Calculated properties

We ran r2SCAN+rVV10 on tetragonal La₂YP₂ (P4/mbm, No. 127) and found that its imaginary part of the interband dielectric function at 3 eV is 13 and its imaginary part of the interband dielectric function at 5 eV is 8.2.
We ran r²SCAN on monoclinic Y₈P₄Se₃ (C2/m, No. 12) and found that its imaginary part of the interband dielectric function at 3 eV is 5.9 and its imaginary part of the interband dielectric function at 5 eV is 7.0.
We ran r²SCAN on orthorhombic Ca₃Cu₂Zn₂Si₄ (Immm, No. 71) and found that its imaginary part of the interband dielectric function at 3 eV is 13 and its imaginary part of the interband dielectric function at 5 eV is 9.3.
We ran r²SCAN on rhombohedral Mg₄Pd₃Cu (R-3m, No. 166) and found that its imaginary part of the interband dielectric function at 3 eV is 6.6 and its imaginary part of the interband dielectric function at 5 eV is 3.4.